rev-vdW-DF2//r2SCAN+rVV10 predicts that Mo(CO)6 adsorbed on TiN(111) with a full monolayer of O at the next-layer N lattice sites and 1/3 ML H bonded to O (0.93 nm² surface unit cell) (remark: not checked against measurements) has a molecular E$_{ads}$, negative for exothermic adsorption of -0.45 eV.

HSE06 ΔSCF on r2SCAN+rVV10 geometries predicts that an N atom (in C2H6N; bonded to 2 C, and to Ti of the surface) of the adsorbed product of the step Hf(NMe2)4 → Hf(NMe2)3* + NMe2* on clean (110) face of TiO$_2$ in the rutile structure (surface coverage 0.87 nm⁻²) (remark: its lab check passed, but had no case like this; the product may have lower forms) has a N 1s core ionization energy (relative to the vacuum level of the surface with no adsorbate, calibrated using one experimental peak) of 403.63 eV.

r2SCAN-D4//ωB97X-D3(BJ) predicts that electron-impact dissociative attachment of WHCl gas forming WCl and H⁻ (remark: not checked against measurements) has a thermochemical threshold E$_{th}$(0 K) of 2.28 eV.

HSE06 hybrid DFT predicts that defect complex of an oxygen vacancy and an added sulfur atom near the a-HfO$_2$/a-InGa$_3$Zn$_2$O$_8$ heterointerface (distance from interface 1 into the amorphous HfO$_2$: 0.2 Å) (remark: one site in one model; shallow levels aren't counted; includes a wider rearrangement of the stack) has an equilibrium charge state for E$_F$ = E$_{VBM}$ of a-InGa$_3$Zn$_2$O$_8$ of 4 e and a charge state of lowest formation energy at the conduction band minimum of amorphous InGa$_3$Zn$_2$O$_8$ of 0.00 e.

PBEsol (partly with r2SCAN force constants) + T-matrix and Boltzmann transport predicts that interstitial Al ($\mathrm{Al_{i}}$) in Si (defect charge +1, concentration 1e20 cm⁻³, carrier-phonon scattering not included) (remark: the same calculation in r2SCAN missed its lab check on dopants that give free carriers; from a small supercell, whose images affect the defect strongly) has a phonon thermal conductivity at 300 K including only the defect's force-constant perturbation and not its mass of 102 W m⁻¹ K⁻¹.

r2SCAN+rVV10 gives the reaction CH4(g) → CH3* + H* (dissociative adsorption; CH3 goes to the Ga adatom and H to the N rest atom) at an adatom and the nearest rest atom (bare Ga and bare N) on clean GaN(000-1)-2×2 with Ga adatoms (1.05 nm² cell) a ZPE(TS) − ZPE(adsorbed state) of -0.13 eV, a ZPE contribution to the saddle-point energy relative to the separated reactants of -0.10 eV, a ZPE correction to the adsorption energy of the unreacted adsorbed state of 0.03 eV and a zero-point correction to ΔE$_{rxn}$, from the separated reactants to the product of 0.08 eV.

rev-vdW-DF2 predicts that adsorbed AlCl3 on Mo(111) has a nearest-neighbour Al_ads–Mo_surf distance of 2.67 Å, a nearest-neighbour Cl_ads–Mo_surf distance of 2.46 Å and an intra-adsorbate Al–Cl bond length of 2.35 Å.

transition-state theory on rev-vdW-DF2//r2SCAN+rVV10 predicts that the reaction RuCpEt(CO)2 → C9H9O2Ru* + H* (by C-H scission; RuCpEt(CO)2 = dicarbonyl(cyclopentadienyl)(ethyl)ruthenium) on Cu2O(100) with 5.6 bridging OH per nm² (a model of copper's native oxide) (1.43 nm² cell, gas at 10 Pa) (remark: this method missed its lab check on sticking probabilities; with estimated vibrations) has a base-10 logarithm of the unimolecular rate constant from the adsorbed state in s⁻¹ at 250 °C of 0.6.

ωB97M-V//ωB97X-D3(BJ) predicts that loss of H⁺ from gas-phase IrH(PF$_3$)⁺ leaving neutral Ir(PF$_3$) (remark: not checked against measurements; includes a large, rough spin-orbit shift) has a ΔE$_{diss}$(0 K) of 8.28 eV.

r2SCAN+rVV10//rev-vdW-DF2 gives the SiH$_2$I$_2$* → SiHI$_2$* + H* step on ruthenium/silicon-terminated CsCl-type RuSi(110) (remark: not checked against measurements) an energy of reaction with all species adsorbed separately of -0.43 eV.

B2GP-PLYP-D3(BJ)//ωB97X-D3(BJ) gives gaseous BiF3 (name: bismuth trifluoride) (remark: not checked against measurements) a vertical ionization energy of 12.71 eV, a first adiabatic ionization energy of 12.51 eV, a vertical electron affinity of 0.66 eV, an EA_ad of 1.53 eV and a VDE of the anion of 3.31 eV.

r2SCAN meta-GGA predicts that antipolar Pbca HfO$_2$ co-doped with 6.25% Gd and 3.12% Ce on the cation sublattice and charge-compensated by 1.56% vacancies on the O sublattice (cell and ions relaxed to zero stress, single Hf$_{29}$Gd$_2$CeO$_{63}$ SQS cell) (remark: not checked against measurements) has a shortest pseudocubic lattice parameter of 5.051 Å, a pseudocubic lattice parameter b$_{pc}$, with a$_{pc}$ ≤ b$_{pc}$ ≤ c$_{pc}$ of 5.117 Å and a longest edge of the pseudocubic cell of 5.255 Å.

r2SCAN+rVV10 gives zinc blende AlN with Be on 2.08% of the cation sites and O on 2.08% of the anion sites (stress-free, one quasi-random Al47BeN47O cell) (remark: not checked against measurements) a lattice parameter a of 4.359 Å.

harmonic transition-state theory on RPBE//rev-vdW-DF2 gives the reaction NH3* + F* → NH2* + HF* on Ir(111) precovered with 13.6 F per nm² (1.03 nm² cell) (remark: only an estimate, as no saddle converged; may be too fast, as any rise to the separated fragments isn't counted) a lg(k$_f$/s⁻¹) at 200 °C, site-normalised, unit coverages of 1.1, a lg(k$_f$/s⁻¹) at 300 °C, site-normalised, unit coverages of 3.3 and a lg(k$_f$/s⁻¹) at 400 °C, site-normalised, unit coverages of 4.8.

r2SCAN+rVV10//rev-vdW-DF2 predicts that the SiBr$_2$Cl$_2$ adsorbate on a Si/Ti-terminated (131) slab of C54-type TiSi$_2$ (bulk axes a < b < c) (remark: the same calculation in rev-vdW-DF2 missed its lab check; some starts fell apart, so it may be short-lived) has an E$_{ad}$ (negative = bound) of -0.86 eV and a reaction energy of formation from gaseous HCl, SiH$_4$, HBr and H$_2$ of -4.07 eV.

r2SCAN on r2SCAN+rVV10 geometries predicts that the reaction Ti-O + H2O → Ti-OH + H-O of one molecule with one Ti-O bond in a-SrTiO$_3$ (at one 1.8 Å bond of the attacked TiO5 unit, selected for low transition-state energy, the leaving O bound to 1 Ti and 3 Sr at 100°, 100° and 106° from the bond) (remark: barely checked against measurements; a learned potential made the glass; other bonds change too; probably about 0.2 eV too low, to judge by coupled cluster on molecules; the search is unsure in glasses with a metal; the attacked bond doesn't fully break; a higher saddle may lie on the way) has a saddle-point energy (isolated molecule + pristine glass taken as zero) of -0.40 eV.